[DFT (r2SCAN)] MgSbF₅(001) surface in Pnma: ionization potential = 7.6 eV
[hybrid DFT (HSE06)] Ag2ZnGeTe4 in I-4: p-type Fermi surface complexity factor calculated with the HSE06 hybrid functional = 0.9, mh* in the lightest direction (HSE06) = 0.23 m_e, mh* in the heaviest direction (HSE06) = 0.44 m_e, minimum same-k energy spacing between the topmost valence band and the next near the valence band maximum in HSE06 = 0.07 eV, assured HSE06 complexity factor for holes = 0.9, assured HSE06 hole DOS effective mass = 0.32 m_e
[DFT (r2SCAN)] Rh₂Mo in Pnma: shear modulus G = 143 GPa, Young's modulus (Y) = 368 GPa
[DFT (r2SCAN)] Th₃Y in C2/m: magnetic moment per atom = 0.0 Bohr magnetons per atom
[DFT (r2SCAN)] Co₅B₁₆ in Pmma: incompressibility = 275 GPa
[r²SCAN+rVV10] BaInSb in Pnma: E_form = -0.9 eV atom⁻¹
[DFT (r2SCAN)] BeGd₂EuO₅ in Pnma: crystal density = 8.47 g/cm³, energy relative to the most stable decomposition products = 105 meV atom⁻¹, cohesive energy per atom = 6.45 eV atom⁻¹
[DFT (r2SCAN)] Co₃NiAs₃S₅ in R3: largest local moment = 0.64 Bohr magnetons, Js = 0.13 T, magnitude of the spin polarization at the Fermi level = 100 %, energy gain of the FM state over the most stable alternative spin configuration = 33 meV per magnetic atom
[DFT (r2SCAN)] Mn₂Li₆O₇ in P1̄, neutral missing Li atom, Li-rich: defect formation enthalpy ΔHf = 4.3 eV
[DFT (r2SCAN)] Ga₂Ba₆O in P2₁/c (remark: the magnetic order is undecided): largest local moment = 0.05 Bohr magnetons, Js = 0.04 T, magnitude of the spin polarization at the Fermi level = 2 %
[RPBE] TaCoSi in Pnma, slab: large: ΔE_H (RPBE) = -0.86 eV
[DD-RSH-CAM with spin-orbit coupling] Pb3TiO5 in P21/m: calculated bandgap difference (lowest direct − fundamental, DD-RSH-CAM) = 0.60 eV
[r²SCAN+rVV10 with independent particles and HSE06's gap, where absorption reaches 1 per μm] Sb₁₆Se₂₁S₃ in P1̄, gap: HSE06, wavelength: 589, thickness: 500 (remark: by direct transitions alone, 0.13 eV above the indirect gap): optical absorption edge taken at α = 1 μm⁻¹ = 1.60 eV
[r²SCAN+U] MnZnF₆ in R3̄: crystal density = 4.16 g/cm³, energy relative to the most stable decomposition products = -81 meV atom⁻¹
[r²SCAN+U, scaled to measurement] CdMg₂SeS₂ in Cmc2₁: Mn²⁺ luminescence energy from r2SCAN+U = 2.38 eV
[DFT (r2SCAN)] Nb₂Sr₃O₇ in Cmcm: crystal density = 5.55 g/cm³, energy relative to the most stable decomposition products = 11 meV atom⁻¹, cohesive energy per atom = 6.25 eV atom⁻¹, electronic density of states at the Fermi level N(EF) = 0.22 per eV per atom
[DFT (r2SCAN)] Ta₃YN₆ in P2₁/m, interstitial Ag atom (remark: may include the filling of a band, with the framework broken): Ag–host binding energy for a single guest atom = -4.81 eV
[DFT (r2SCAN)] Sn₇Pt₈PdS₈ in P1: calculated energy gap = 0.0 eV
[G0W0 from r²SCAN] Hf₃GeO₈ in I4̄2m: calculated Eg,dir − Eg (G0W0, no excitonic effects) = 0.22 eV
[DFT (r2SCAN)] Ti3MoGa2 in P-3m1: incompressibility = 153 GPa
[BEEF-vdW, on RPBE's structures] CuMoTi₂(110) surface in Fm3̄m, slab: large: BEEF-vdW-computed energy of adsorption for CO = -1.95 eV
[DFT (r2SCAN)] Ge₅Si₁₁ in P1, interstitial Li atom (remark: may include the filling of a band): Li–host binding energy for a single guest atom = -0.39 eV, insertion voltage for a single Li atom = -0.39 V
[DFT (r2SCAN)] Pt₃Co in Pm3̄m: largest local moment = 2.30 Bohr magnetons, Js = 0.62 T, magnitude of the spin polarization at the Fermi level = 8 %, energy gain of the FM state over the most stable alternative spin configuration = 50 meV per magnetic atom [expt.: ordered moment = 1.64 μB (L1_2 ordered, for Co, bulk, chemically ordered, polarized neutron scattering), saturation magnetisation = 0.377 T]
[hybrid DFT (HSE06)] PaIn₁₂Sb₃O₂₈ in C2/m: calculated electronic band gap Eg with SOC included = 2.17 eV, crystal density = 7.39 g/cm³, energy relative to the most stable decomposition products = 117 meV atom⁻¹
[PBE0] IrAg₃La₂Ca₃F₁₈ in Pm: calculated minimum direct band gap = 4.72 eV, crystal density = 5.43 g/cm³, energy relative to the most stable decomposition products = 66 meV atom⁻¹
[DFT (r2SCAN)] La4Sb3 in I-43d, (111) surface: γ_surf = 0.9 J/m^2
[r²SCANh] IrMnO₄ in I4₁md: cell volume per atom = 10 Å³/atom
[r²SCAN+rVV10] C15 YFe2 in Fd-3m, (210) surface: γ_surf = 1.8 J/m^2
[r²SCANh] Al₇GaZn₁₆Ag₈O₃₂ in I4̄2m: calculated energy gap = 1.6 eV
[DFT (r2SCAN)] MoLa₂O₆(102) surface in I4̄2m: γ_surf = 0.7 J/m^2
[DFT (r2SCAN)] MgCr2S4 in Fd-3m, (100) surface: γ_surf = 0.8 J/m^2
[DFT (r2SCAN)] GaAg₃La₄ in Pmm2: incompressibility = 50 GPa